First-principles data

| formula | case | method | remark | result |
|---|---|---|---|---|
| V_Si near the fully strained Si$_{0.5}$Ge$_{0.5}$/Si(001) heterointerface | 3.4 Å into the Si from interface 1, at a site bonded to 4 Si, Fermi level at the VBM of Si0.5Ge0.5, against Si | r2SCAN meta-GGA | one site in one model; not checked against measurements | formation energy of the +2 charge state 4.75 eV; formation energy of the +1 charge state 4.30 eV; formation energy of the 0 charge state 3.97 eV; formation energy of the -2 charge state 4.14 eV |
| free-standing Hf$_{0.5}$Zr$_{0.5}$O$_{2}$ slab (parent phase: polar orthorhombic Pca21, orientation: (101), cation layers: 8) | polar c axis, alternating Hf/Zr planes, 1 × (F⁻ added to the positive face, O → F on the negative face) per 37 Å² surface cell | PBEsol on r²SCAN+rVV10 geometries | not checked against measurements | surface formation energy (mean of both faces, relative to the crystal and free HF and H2O at 0 K) 1.00 J/m2; formation energy relative to bulk monoclinic P21/c and gas-phase HF and H$_{2}$O at 0 K 341.8 meV per cation; parent bulk phase energy with the monoclinic (P21/c) bulk set to zero 55.2 meV per cation; surface charge-pair formation energy E$_{f}$ with respect to the clean film (per pair, HF in, H$_{2}$O out, favorable if negative) -3.831 eV; difference in vacuum energy level, positively poled face minus negatively poled face -0.50 eV |
| wurtzite GaN with Sc on 8.33% of the cation sites | (0001) film at +3% biaxial strain, one quasi-random Ga44Sc4N48 cell | r2SCAN meta-GGA | the same calculation in r2SCAN+rVV10 missed its lab check | ε∞ (E ⊥ c) 5.74; electronic dielectric constant along [0001] 5.72 |
| amorphous mixed oxide of indium, gallium and zinc in the atomic proportions 2:2:1 | 28 Ga atoms, quenched structure 8, no defects | r2SCAN meta-GGA | not checked against measurements; a learned potential made the glass | site-to-site standard deviation of the initial-state gallium 1s core-level shift 0.21 eV; min. Ga 1s ΔE$_{B}$ (initial state, vs. mean) -0.45 eV; highest Ga 1s binding energy shift from the atoms' average in the initial-state approximation 0.42 eV |